Computed values

We ran CHGNet 0.3.0 (machine-learned potential) on NbRh (P4/mmm, #123) ([100]–[001] shear strain: +3.6%) and found that its lowest optical phonon at the zone centre (negative if imaginary) is 66.27 cm⁻¹. We ran PBEsol on Cs2LiRhCl6 (P-3m1, #164) and found that its lowest optical phonon at the zone centre (negative if imaginary) is 40.62 cm⁻¹, its mean electronic relative permittivity is 3.323, its long-wavelength refractive index (mean over directions) is 1.823 and its birefringence (extraordinary less ordinary index) is 0.007. When CaLaPd2As2 (P-3m1, #164) (uniaxially strained by +1.2% along [11-20]) is calculated with r²SCAN, the lowest optical phonon at the zone centre (negative if imaginary) is 68.53 cm⁻¹. We ran SevenNet-l3i5 (machine-learned potential) on ZrGeSb (P4/nmm, #129) (uniaxially strained by +1% along [001]) and found that its lowest optical phonon at the zone centre (negative if imaginary) is 50.39 cm⁻¹. We ran PET-OMat-S+D3(BJ) (machine-learned potential) on divanadium pentoxide (V2O5) (P-1, #2) (uniaxially strained by +2% along [100]) and found that its lowest optical phonon at the zone centre (negative if imaginary) is 69.79 cm⁻¹. We ran PBEsol on Au5Cu (P4/mmm, #123) and found that its lowest optical phonon at the zone centre (negative if imaginary) is 39.35 cm⁻¹. When Ba2Mg3Al (R-3m) is calculated with SevenNet-0 (machine-learned potential), the lowest optical phonon at the zone centre (negative if imaginary) is 68.41 cm⁻¹. We ran optB88-vdW on AlAsSiSe (P3m1, #156) (uniaxially strained by -1% along [11-20]) and found that its lowest optical phonon at the zone centre (negative if imaginary) is 67.32 cm⁻¹. We ran HSE06 on SrCaPtAu (F-43m, #216) and found that its lowest optical phonon at the zone centre (negative if imaginary) is 44.98 cm⁻¹. When CsAlSe3 (Cc, #9) (biaxial ε∥ = -0.8%, (001) plane) is calculated with PBEsol, the lowest optical phonon at the zone centre (negative if imaginary) is 22.09 cm⁻¹. When K2BaSrI6 (R3) (-1.5% biaxial strain in the (0001) plane, other dimensions held) is calculated with PBEsol, the lowest optical phonon at the zone centre (negative if imaginary) is 21.31 cm⁻¹, the mean electronic relative permittivity is 3.242, the long-wavelength refractive index (mean over directions) is 1.800 and the birefringence (extraordinary less ordinary index) is 0.001. When MgAgBi (P4/nmm, #129) is calculated with HSE06, the lowest optical phonon at the zone centre (negative if imaginary) is 34.24 cm⁻¹. When Be2HgZn3Te6 (P3m1) is calculated with MACE-MPA-0 (machine-learned potential), the lowest optical phonon at the zone centre (negative if imaginary) is 19.71 cm⁻¹. When AuZn (P-6m2, #187) (using the AuAl cell parameters) is calculated with PET-OMAD-S (machine-learned potential), the lowest optical phonon at the zone centre (negative if imaginary) is 141.2 cm⁻¹. When CoC2N2S2 (C2/m, #12) (at p = 2 GPa) is calculated with r²SCAN+rVV10, the lowest optical phonon at the zone centre (negative if imaginary) is 154.5 cm⁻¹. When Ir3Ga2Al (P4/mmm) (+0.75% biaxial strain in the (001) plane) is calculated with SevenNet-0 (machine-learned potential), the lowest optical phonon at the zone centre (negative if imaginary) is 40.53 cm⁻¹.